DFT results

Formula  Symmetry  Theory  Result
silver bismuth cobalt fluoride AgBiCo₂F₈  Cmmm  r²SCAN+U  magnitude of the spin contribution to the cobalt magnetic moment in the presence of SOC 2.63 μ_B
strontium bismuth ruthenium oxide Sr₂BiRuO₆  C2/m  DFT (r2SCAN)  magnitude of the spin contribution to the ruthenium magnetic moment in the presence of SOC 1.59 μ_B
Cr-Mn-Pt compound Cr₃MnPt₁₂  P4/mmm  DFT (r2SCAN)  magnitude of the spin contribution to the chromium magnetic moment in the presence of SOC 3.13 μ_B; magnitude of the spin contribution to the manganese magnetic moment in the presence of SOC 4.10 μ_B
Ti-W compound Ti₂W₃  R3̄m  DFT (r2SCAN)  magnitude of the spin contribution to the titanium magnetic moment in the presence of SOC 0.16 μ_B; total spin magnetic moment with spin-orbit coupling 0.41 μB per formula unit
K2MoI2Cl4  C2/m  r²SCAN+U+rVV10  magnitude of the spin contribution to the molybdenum magnetic moment in the presence of SOC 1.44 μ_B
Ba2ZnOsO6  Fm-3m  DFT (r2SCAN)  magnitude of the spin contribution to the osmium magnetic moment in the presence of SOC 0.85 μ_B; total spin magnetic moment with spin-orbit coupling 1.92 μB per formula unit
rubidium iridium fluoride Rb₆IrF₁₂  R3̄  DFT (r2SCAN)  magnitude of the spin contribution to the iridium magnetic moment in the presence of SOC 0.82 μ_B; magnitude of the spin contribution to the fluorine magnetic moment in the presence of SOC 0.12 μ_B; total spin magnetic moment with spin-orbit coupling 2.75 μB per formula unit
Ga2UBr6  P21/c  r²SCAN+U  magnitude of the spin contribution to the uranium magnetic moment in the presence of SOC 1.84 μ_B; total spin magnetic moment with spin-orbit coupling 1.91 μB per formula unit
Ti-Cu-Au compound TiCuAu  I4mm  DFT (r2SCAN)  magnitude of the spin contribution to the titanium magnetic moment in the presence of SOC 0.56 μ_B
sodium protactinium titanium telluride Na₃PaTi₂Te₆  C2/m  r²SCAN+rVV10  magnitude of the spin contribution to the protactinium magnetic moment in the presence of SOC 0.76 μ_B; magnitude of the spin contribution to the titanium magnetic moment in the presence of SOC 1.30 μ_B; total spin magnetic moment with spin-orbit coupling 3.95 μB per formula unit
Zr-Mn-Sn compound ZrMnSn  P6₃/mmc  DFT (r2SCAN)  magnitude of the spin contribution to the zirconium magnetic moment in the presence of SOC 0.27 μ_B; magnitude of the spin contribution to the manganese magnetic moment in the presence of SOC 3.74 μ_B; total spin magnetic moment with spin-orbit coupling 3.39 μB per formula unit
Sc3Zr3FeTe2  P-62m  DFT (r2SCAN)  magnitude of the spin contribution to the iron magnetic moment in the presence of SOC 2.26 μ_B
Hg2Ru2O7  Fd-3m  DFT (r2SCAN)  magnitude of the spin contribution to the ruthenium magnetic moment in the presence of SOC 1.29 μ_B
Mn-Pt-Zn compound Mn₂PtZn  F4̄3m  DFT (r2SCAN)  magnitude of the spin contribution to the manganese magnetic moment in the presence of SOC 3.89 μ_B; total spin magnetic moment with spin-orbit coupling 0.24 μB per formula unit
K6ReP4  P63mc  r²SCAN+rVV10  magnitude of the spin contribution to the rhenium magnetic moment in the presence of SOC 0.18 μ_B; total spin magnetic moment with spin-orbit coupling 0.69 μB per formula unit
lithium iridium oxide Li₅IrO₆  C2/m  DFT (r2SCAN)  magnitude of the spin contribution to the iridium magnetic moment in the presence of SOC 0.71 μ_B; total spin magnetic moment with spin-orbit coupling 1.84 μB per formula unit